[r2SCAN+rVV10] Zr₂Nb₄In (I4/mmm): volume = 19.7 Å³/atom
[DFT (r2SCAN)] Cs₆Cu₂Si₂Te₇Se (Cm): volume = 41.7 Å³/atom
[DFT (r2SCAN)] Ca₂Bi₂TiTa₂O₁₂ (P1): volume = 12.9 Å³/atom
[DFT (r2SCAN)] Sc8C3S5 (R-3m): volume = 15.8 Å³/atom
[DFT (r2SCAN)] Lu₂CO (P4/mmm): volume = 13.8 Å³/atom
[HSEsol] RbLiMg₇Te₆Se₂ (P3m1): volume = 37.8 Å³/atom
[r2SCAN+D4] GaAlSi₂Se₂ (P-3m1): volume = 23.3 Å³/atom
[r2SCAN+rVV10] Tl₄MgTe₇ (P-42₁m): volume = 31.7 Å³/atom
[r2SCAN+rVV10] Sr2PaP3 (Immm): volume = 26.4 Å³/atom
[r2SCAN+U] Cr3O5 (P-1): volume = 10.7 Å³/atom
[r2SCAN+U] Ba₂Fe₂GeO₇ (P2₁): volume = 16.4 Å³/atom
[r2SCAN+rVV10] Sr₉Cd₄Bi₈Te (Pbam): volume = 34.4 Å³/atom
[DFT (r2SCAN)] W₃B₄ (P-4m2): volume = 9.7 Å³/atom
[r2SCAN+rVV10] NaGaGeSi₂As₂ (R3m): volume = 22.1 Å³/atom
[DFT (r2SCAN)] PaNiSn (F-43m): volume = 21.9 Å³/atom
[r2SCAN+D4] TiO(SeO₃) (C2/c): volume = 13.1 Å³/atom